Computed values

When a ZrOSe(001) slab (space group No. 198) (8.7 Å slab) is calculated with DFT-r2SCAN, the specific surface energy is 1.22 J/m2.

When a LiGaSSe(100) slab (space group No. 31) (7.8 Å slab) is calculated with DFT-PBEsol, the specific surface energy is 0.32 J/m2.

When the (110) surface of B2 NiAl (space group Pm-3m) (14.3 Å film) is calculated with DFT-PBE, the specific surface energy is 1.59 J/m2.

When a niobium phosphide(110) slab (space group No. 109) (4.7 Å slab) is calculated with revPBE (remark: doubtful: it includes the strain energy of another functional's geometry), the specific surface energy is 1.83 J/m2.

When a Hf2ZrC3(001) slab (space group No. 71) (14.6 Å slab) is calculated with MACE-MPA-0 (machine-learned potential), the specific surface energy is 3.28 J/m2.

We ran PET-OMat-S (machine-learned potential) on the (110) surface of CoNiSi2 (space group Pmm2) (6.6 Å film) and found that its specific surface energy is 1.18 J/m2.

We ran AM05 on the (010) surface of HfTiN (space group Cmmm) (7.5 Å film) (remark: doubtful: it includes the strain energy of another functional's geometry) and found that its specific surface energy is 2.94 J/m2.

When a HfNi2Si2(100) slab (space group No. 139) (7.4 Å slab) is calculated with PW91 (remark: doubtful: it includes the strain energy of another functional's geometry), the specific surface energy is 2.19 J/m2.